Formula  Symmetry  Theory  Result
trigonal Ga<sub>4</sub>In<sub>2</sub>P<sub>3</sub>Sb<sub>3</sub>  P3m1  PBEsol  Voigt–Reuss–Hill shear modulus 29.73 GPa; VRH Young's modulus 76.20 GPa; second-order elastic constant C<sub>11</sub> 98.89 GPa; second-order elastic constant C<sub>12</sub> 38.86 GPa; second-order elastic constant C<sub>13</sub> 32.44 GPa; second-order elastic constant C<sub>33</sub> 118.5 GPa
Si3Ge2Sn  I-4m2  HSE06  calculated minimum direct band gap 0.787 eV